Simulation summary

Compound; Space group; System; Functional; Remark; Result
HfZr3N4; R-3m; -2.25% [0001] uniaxial strain, lateral dimensions fixed; DFT (PBEsol); -; "mean distance to the nearest neighbour 2.243 Å; shortest distance from Hf to its first shell of neighbours 2.224 Å; longest distance from Hf to its first shell of neighbours 2.224 Å"
MnNiCl4; Cmmm; +0.75% shear strain between [001] and [010]; DFT (PBE); -; "mean distance to the nearest neighbour 2.432 Å; shortest distance from Mn to its first shell of neighbours 2.467 Å; longest distance from Mn to its first shell of neighbours 2.547 Å"
In2AsSb; P3m1; -; DFT (PBE); -; "mean distance to the nearest neighbour 2.734 Å; lattice constant a 4.525 Å; lattice constant c 7.450 Å; mean distance from the In site to its 4 nearest neighbours 2.780 Å"
post-perovskite calcium iridate; -; (001)-plane biaxial strain: +1.6%, cell clamped out of plane; DFT (PBEsol); -; "mean distance to the nearest neighbour 2.077 Å; shortest distance from O to its first shell of neighbours 1.975 Å; longest distance from O to its first shell of neighbours 2.050 Å"
GeSi4; R3m; +2% biaxial strain in the (10-10) plane, other dimensions held; DFT (PBEsol); -; "mean distance to the nearest neighbour 2.386 Å; shortest distance from Ge to its first shell of neighbours 2.400 Å; longest distance from Ge to its first shell of neighbours 2.443 Å"
alpha-Bi2SeO5; -; +1.5% [001] uniaxial strain, lateral dimensions fixed; PBE+D3(BJ); -; "mean distance to the nearest neighbour 1.959 Å; shortest distance from Se to its first shell of neighbours 1.718 Å; longest distance from Se to its first shell of neighbours 1.756 Å"
Ge2Si3O10; C2; +1% biaxial strain in the (001) plane, other dimensions held; DFT (PBE); -; "mean distance to the nearest neighbour 1.659 Å; shortest distance from Si to its first shell of neighbours 1.623 Å; longest distance from Si to its first shell of neighbours 1.646 Å"
Mn2CoNi; P2/m; (001)-plane biaxial strain: +2.4%, cell clamped out of plane; DFT (PBEsol); -; "mean distance to the nearest neighbour 2.462 Å; shortest distance from Co to its first shell of neighbours 2.462 Å; longest distance from Co to its first shell of neighbours 2.481 Å"
WMoS4; -; two-dimensional crystal, uniaxially strained in-plane by +1.5%, normal to a shortest lattice vector, remaining dimensions unchanged; DFT (PBE); -; "mean distance to the nearest neighbour 2.420 Å; height between the outermost atoms 3.117 Å; shortest distance from S to its first shell of neighbours 2.419 Å; longest distance from S to its first shell of neighbours 2.437 Å"
Ti3MoSi3Ge; Pmm2; +2.4% biaxial strain in the (100) plane, other dimensions held; r2SCAN meta-GGA; -; "mean distance to the nearest neighbour 2.594 Å; shortest distance from Mo to its first shell of neighbours 2.604 Å; longest distance from Mo to its first shell of neighbours 2.986 Å"
Sn2HfTiO6; Pmm2; on the lattice of Ge2HfTiO6; DFT (PBE); -; "mean distance to the nearest neighbour 2.002 Å; mean distance from the Sn site to its 4 nearest neighbours 2.407 Å"
PtNiGeSi; P4mm; (010)-plane biaxial strain: +4.5%, cell clamped out of plane; DFT (PBE); -; "mean distance to the nearest neighbour 2.542 Å; shortest distance from Ge to its first shell of neighbours 2.546 Å; longest distance from Ge to its first shell of neighbours 2.620 Å"
FePt (iron platinum); Imm2; [100]–[010] shear strain: +1.8%; DFT (PBEsol); -; "mean distance to the nearest neighbour 2.623 Å; shortest distance from Pt to its first shell of neighbours 2.599 Å; longest distance from Pt to its first shell of neighbours 2.772 Å"
SrPbZrTiO6; F-43m; (001)-plane biaxial strain: +3.6%, cell clamped out of plane; DFT (PBE); -; "mean distance to the nearest neighbour 2.205 Å; shortest distance from Zr to its first shell of neighbours 2.101 Å; longest distance from Zr to its first shell of neighbours 2.156 Å"
alpha-tin; -; (111)-plane biaxial strain: +1%, cell clamped out of plane; DFT-LDA; -; "mean distance to the nearest neighbour 2.819 Å; shortest distance from Sn to its first shell of neighbours 2.819 Å; longest distance from Sn to its first shell of neighbours 2.825 Å"
CoNi3Ge2Si2; P4mm; +1.6% [001] uniaxial strain, lateral dimensions fixed; DFT (PBEsol); -; "mean distance to the nearest neighbour 2.377 Å; shortest distance from Ni to its first shell of neighbours 2.336 Å; longest distance from Ni to its first shell of neighbours 2.741 Å"
rhombohedral tin telluride; -; -; DFT (PBEsol); doubtful: the cell may not be fully relaxed; mean distance to the nearest neighbour 3.129 Å
Au2GaBSi2; P-6m2; at the lattice parameters of Cu2GaBSi2; DFT (PBEsol); -; "mean distance to the nearest neighbour 2.352 Å; mean distance from the Au site to its 13 nearest neighbours 2.750 Å"
TiTaWCo9; P3m1; +2.4% uniaxial strain along [0001], other dimensions held; r2SCAN meta-GGA; -; "mean distance to the nearest neighbour 2.512 Å; shortest distance from Co to its first shell of neighbours 2.503 Å; longest distance from Co to its first shell of neighbours 2.591 Å"
SiGe; Ama2; +1.6% [100] uniaxial strain, lateral dimensions fixed; r2SCAN meta-GGA; -; "mean distance to the nearest neighbour 2.387 Å; shortest distance from Si to its first shell of neighbours 2.370 Å; longest distance from Si to its first shell of neighbours 2.426 Å"
PtHgIn; P3m1; (0001)-plane biaxial strain: -3.6%, cell clamped out of plane; r2SCAN meta-GGA; -; "mean distance to the nearest neighbour 2.697 Å; shortest distance from Hg to its first shell of neighbours 2.703 Å; longest distance from Hg to its first shell of neighbours 3.211 Å"
Ga2TeSe; P-3m1; (0001)-plane biaxial strain: +2%, cell clamped out of plane; PBE+D3(BJ); -; "mean distance to the nearest neighbour 2.533 Å; shortest distance from Se to its first shell of neighbours 2.553 Å; longest distance from Se to its first shell of neighbours 2.553 Å"
WSSe; P-6m2; on the lattice of ReSSe; PBE+D3(BJ); -; "mean distance to the nearest neighbour 2.464 Å; mean distance from the W site to its 6 nearest neighbours 2.464 Å"
Sb2O5 (antimony pentoxide); I4/mmm; at the lattice parameters of Ta2O5; DFT (PBE); -; "mean distance to the nearest neighbour 1.931 Å; mean distance from the Sb site to its 5 nearest neighbours 1.932 Å"